Calculated properties

At the optB88-vdW//rev-vdW-DF2 level, BHCl2_ads on ruthenium (0001) (remark: the same calculation in rev-vdW-DF2 missed its lab check on binding energies) shows a harmonic Gibbs free energy of adsorption at 10 Pa and 200 °C of -0.73 eV, a harmonic Gibbs free energy of adsorption at 10 Pa and 300 °C of -0.47 eV and a harmonic Gibbs free energy of adsorption at 10 Pa and 400 °C of -0.21 eV.
At the PBE0-D3(BJ)//ωB97X-D3(BJ) level, the gas-phase dissociative ionization e⁻ + SnMe3I → SnMe3 + I⁺ + 2 e⁻ (remark: not checked against measurements) shows a thermodynamic threshold (T = 0 K) of 13.44 eV.
At the dielectric-dependent range-separated hybrid r²SCAN level, Bi_S defect in a free-standing 1T-HfS2 monolayer (remark: a further charge may be stable) shows a stable charge state at midgap Fermi level of 1 e, a maximum stable charge state of 2 e and a lower end of the range of stable charges of -1 e.
At the RPBE level, the Σ3 [1-10] asymmetric tilt grain boundary with boundary planes (55-1) and (117) in bcc W (remark: the same calculation in r2SCAN missed its lab check) shows an excess energy of the grain boundary per unit area of 1.786 J m-2.